Simulation summary

Task: estimate the r²SCAN+rVV10 result for a shorted MIM capacitor with a wurtzite Al0.67Sc0.33N(0001) dielectric and Al(111) electrodes (8 cation planes thick, ordered alloy with zigzag chains of the rarer cation, fcc Al strained to fit the film, abrupt single-domain model, polarized from bottom to top, with one N vacancy in the layer of cation plane 6 from the bottom, one per 55 Å², neutral cell, planes counted from the interface that the polarization points away from) (remark: not checked against measurements; an electrode reconstructed).
Answer: layer-resolved density of states at E_F for cation layer 7 0.0093 per eV per cation and layer-resolved density of states at E_F for cation layer 8 0.062 per eV per cation

Task: estimate the r²SCAN+rVV10 result for a shorted capacitor of wurtzite AlN (0001) between IrAl(110) electrodes (8 cation planes thick, CsCl-type IrAl strained to fit the film, abrupt single-domain model, polarized from bottom to top, with one N vacancy in the outermost layer at the top interface, one per 83 Å², neutral cell, planes counted from the interface that the polarization points away from) (remark: not checked against measurements; the electrode is strained by up to 5.8%).
Answer: layer-resolved density of states at E_F for cation layer 7 0.0026 per eV per cation and layer-resolved density of states at E_F for cation layer 8 0.010 per eV per cation

Q: What does r²SCAN+rVV10 give for a polar Pca2_1 Hf0.5Zr0.5O2(001) slab between the V faces of two VN(111) electrodes shorted together (8 cation planes thick, ordered alloy, rock-salt VN strained to fit the film, abrupt single-domain model, polarization counted from cubic fluorite, polarized from bottom to top, with one O moved from the film's outermost layer into the electrode at the top interface, one per 79 Å², neutral cell, planes counted from the interface that the polarization points away from) (remark: not checked against measurements; an electrode reconstructed; the vacancy moved or changed its form; the defect may be spread over several sites)?
A: The layer-resolved density of states at E_F for cation layer 7 is 0.0079 per eV per cation and the layer-resolved density of states at E_F for cation layer 8 is 0.14 per eV per cation.

Q: What does r²SCAN+rVV10 give for a shorted MIM capacitor with a wurtzite AlN(0001) dielectric and Pt(111) electrodes (8 cation planes thick, fcc Pt strained to fit the film, abrupt single-domain model, with 1/3 N removed for each outermost cation at its top interface, polarized away from the top interface, planes counted from the interface that the polarization points away from) (remark: not checked against measurements; an electrode reconstructed)?
A: The layer-resolved density of states at E_F for cation layer 7 is 0.0029 per eV per cation and the layer-resolved density of states at E_F for cation layer 8 is 0.0051 per eV per cation.